DFT results

[ωB97M-V//ωB97X-D3(BJ)] gaseous Si(OH)2(OEt), name: ethoxodihydroxosilicon (remark: not checked against measurements): vertical ionization energy = 7.79 eV, adiabatic ionization energy = 6.24 eV, vertical electron affinity = 0.67 eV, adiabatic electron affinity = 1.50 eV, anion vertical detachment energy = 2.43 eV
[r²SCAN-D4//ωB97X-D3(BJ)] gaseous GeMe2I, name: iododimethylgermanium (remark: not checked against measurements): vertical ionization energy = 7.69 eV, adiabatic ionization energy = 6.84 eV, adiabatic electron affinity = 2.11 eV
[B2GP-PLYP-D3(BJ)//ωB97X-D3(BJ)] gaseous IrCl(OH), name: chloro(hydroxo)iridium (remark: not checked against measurements; not a one-electron transition, so may not be a spectrum's first strong band): vertical ionization energy = 9.60 eV
[r²SCAN-D4//ωB97X-D3(BJ)] gaseous SeCl(NMe2), name: chloro(dimethylamido)selenium (remark: not checked against measurements): vertical ionization energy = 8.50 eV, adiabatic ionization energy = 7.95 eV, adiabatic electron affinity (the anion is in loosely held pieces) = 1.69 eV, anion vertical detachment energy (the anion is in loosely held pieces) = 3.54 eV